Computed values

transition-state theory on r2SCAN+rVV10 run on clean TiN(100), reaction MoCl5 → MoCl4* + Cl* at a full inhibitor layer of iodoethane (bound by EtI → C2H5* + I*; 1.7 per nm²), at a gas pressure of 10 Pa, in a 1.78 nm² simulation cell (remark: not checked against measurements; its electronic state is in doubt; the inhibitors move aside, over an unknown barrier; with estimated vibrations) finished: Arrhenius activation energy of the reaction from the adsorbed state at 400 °C = 1.03 eV, log10(A / s⁻¹) for the reaction from the adsorbed state at 400 °C = 13.2, log10 of the first-order rate constant for reaction of the adsorbed species, in s⁻¹, at 400 °C = 5.5, decadic logarithm of the reverse reaction rate constant, k in s⁻¹, at 400 °C = 6.5, base-10 logarithm of the per-site forward rate in s⁻¹ at 400 °C, assuming no reverse reaction = 4.1
transition-state theory on HSE06-D3(BJ)//r2SCAN+rVV10 run on model SiOCH: methylated a-SiO2, 2.8 Si-CH3 nm⁻², 1.4 OH nm⁻², reaction O-H* + Ru(EtCp)(dmpd) → O-Ru(dmpd)* + EtCpH (Ru(EtCp)(dmpd) = (2,4-dimethylpentadienyl)(ethylcyclopentadienyl)ruthenium), at a gas pressure of 10 Pa, in a 1.45 nm² simulation cell (remark: r2SCAN+rVV10 missed its lab check on sticking probabilities; one patch of a glass that a learned potential made; the slab may have a lower form) finished: log10 of the first-order rate constant for reaction of the adsorbed species, in s⁻¹, at 250 °C = -6.3
optB88-vdW//r2SCAN+rVV10 run on bare W(110), reaction [C5H14NSi]* + Y(MeCp)3 → MeCp* + [C5H14NSi]Y(MeCp)2* (Y(MeCp)3 = tris(methylcyclopentadienyl)yttrium) at a full inhibitor layer of (dimethylamino)trimethylsilane (bound by SiMe3(NMe2) → SiC5H14N* + ½ H2; 2.0 per nm²), 1.48 nm² cell (remark: not checked against measurements; from a constrained structure, not a true saddle) finished: saddle-point energy relative to the isolated reactants = 0.93 eV, activation barrier relative to the adsorbed state = 1.92 eV
transition-state theory on rev-vdW-DF2//r2SCAN+rVV10 run on clean (0001) facet of Ru, reaction Ru(EtCp)2 → C14H17Ru* + H* (by C-H scission; Ru(EtCp)2 = bis(ethylcyclopentadienyl)ruthenium) at a full inhibitor layer of (dimethylamino)dimethyl(octyl)silane (bound by SiMe2(nOct)(NMe2) → SiC12H28N* + ½ H2; 1.9 per nm²), at a gas pressure of 10 Pa, in a 1.57 nm² simulation cell (remark: not checked against measurements; assumes that the H is carried off; with estimated vibrations) finished: log₁₀ of the net reaction rate per surface site (s⁻¹) at 150 °C, side reactions ignored = -4.0, log₁₀ of the net reaction rate per surface site (s⁻¹) at 250 °C, side reactions ignored = -3.6, log₁₀ of the net reaction rate per surface site (s⁻¹) at 350 °C, side reactions ignored = -3.2
HSE06-D3(BJ)//r2SCAN+rVV10 run on bare amorphous Al2O3 substrate, reaction Ru(tmm)(CO)3 → Ru(tmm)(CO)2* + CO (Ru(tmm)(CO)3 = tricarbonyl(trimethylenemethane)ruthenium), 1.11 nm² supercell (remark: r2SCAN+rVV10 missed its lab check on barriers; one patch of a glass that a learned potential made; the adsorbed molecule has a nearly broken bond) finished: activation barrier relative to the adsorbed state = 1.32 eV
transition-state theory on optB88-vdW//r2SCAN+rVV10 run on rutile SnO2(110) bearing 4.7 on-top (terminal) OH and 4.7 bridging OH per square nanometre, reaction O-H* + MoO2Cl2 → O-MoO2Cl* + HCl at a full inhibitor layer of (dimethylamino)trimethylsilane (bound by SiMe3(NMe2) + H* → SiC3H9* + C2H7N; 2.3 per nm²), at a gas pressure of 10 Pa, in a 1.29 nm² simulation cell (remark: not checked against measurements; from a constrained structure, not a true saddle; sensitive to the slab's thickness; the products lie above the transition state; with estimated vibrations) finished: Arrhenius activation energy of the reaction from the adsorbed state at 400 °C = 0.69 eV, log10 of the first-order rate constant for reaction of the adsorbed species, in s⁻¹, at 400 °C = 7.3, base-10 logarithm of the reactive sticking coefficient, 400 °C = -8.6
transition-state theory on r2SCAN+rVV10 run on clean NiSi(010) (Pnma setting, b the shortest axis), reaction [C6H5N]H* + Hf(NMe2)4 → [C6H5N]Hf(NMe2)3* + HNMe2 (Hf(NMe2)4 = tetrakis(dimethylamido)hafnium) at a full inhibitor layer of aniline (bound by aniline → C6H6N* + H*; 2.7 per nm²), at a gas pressure of 10 Pa, in a 1.13 nm² simulation cell (remark: not checked against measurements; other bonds change too; the slab has a lower form; with estimated vibrations) finished: Arrhenius activation energy for desorption of the gaseous product at 250 °C = 0.75 eV, log10 of the pre-exponential factor for product desorption in s⁻¹ at 250 °C = 18.5, log10 of the desorption rate constant of the gaseous product in s⁻¹ at 250 °C = 11.2
transition-state theory on rev-vdW-DF2//r2SCAN+rVV10 run on clean (111) facet of Rh, reaction MoO2Cl2 → MoO2Cl* + Cl* at a full inhibitor layer of (dimethylamino)trimethylsilane (bound by SiMe3(NMe2) → SiC5H14N* + ½ H2; 2.0 per nm²), at a gas pressure of 10 Pa, in a 0.99 nm² simulation cell (remark: not checked against measurements; its electronic state is in doubt; r2SCAN+rVV10's magnetism here may be an artefact; with estimated vibrations) finished: Arrhenius activation energy of the reaction from the adsorbed state at 400 °C = 1.12 eV, log10 of the first-order rate constant for reaction of the adsorbed species, in s⁻¹, at 400 °C = 4.8, decadic logarithm of the reverse reaction rate constant, k in s⁻¹, at 400 °C = 0.2, base-10 logarithm of the per-site forward rate in s⁻¹ at 400 °C, assuming no reverse reaction = 3.3
r2SCAN+rVV10 run on wurtzite-type CoO(0001) surface with a bridging OH coverage of 5.7 nm⁻² (model of the native oxide of Co), dicarbonyl(cyclopentadienyl)(ethyl)ruthenium adsorbed, 1.40 nm² supercell finished: supercell dipole moment change due to adsorption, positive when the positive end points to the vacuum = 0.42 e Å, zero-point vibrational energy correction to E_ads = 0.01 eV, ΔS_ads (harmonic, 250 °C, 1 bar) = -188 J/(mol K)
r2SCAN+rVV10 run on bare Cu(111), reaction [C6H6N]* + HfCp2Me2 → Me* + [C6H6N]Hf(C5H5)2Me (HfCp2Me2 = bis(cyclopentadienyl)dimethylhafnium) at a full inhibitor layer of aniline (bound by aniline → C6H6N* + ½ H2; 5.4 per nm²), 1.48 nm² cell (remark: not checked against measurements; a surface atom is drawn up, over an unknown barrier) finished: reaction energy from the separated reactants to the adsorbed products = 0.49 eV, reaction energy from the separated reactants to the separated products = 1.86 eV
transition-state theory on r2SCAN+rVV10 run on clean (0001) facet of Co, bis(ethylcyclopentadienyl)ruthenium adsorbed on a full inhibitor layer of butylphosphonic acid (bound by BuPO3H2 → PC4H10O3* + ½ H2; 5.4 per nm²), at a gas pressure of 10 Pa, in a 1.47 nm² simulation cell (remark: not checked against measurements; with estimated vibrations) finished: log10(equilibrium coverage) of the molecularly adsorbed species at 250 °C, as a fraction of sites and with reactions neglected = -10.5
optB88-vdW//r2SCAN+rVV10 run on hydroxylated monoclinic ZrO2(-111), with 4.5 bridging OH per nm², carrying the product of O-H* + MoOF4 → O-MoOF3* + HF, reaction MoOF3* + H2 → MoHF3(OH)*, 1.33 nm² cell (remark: not checked against measurements; includes a rearrangement of the surface) finished: activation barrier relative to the adsorbed state = 1.51 eV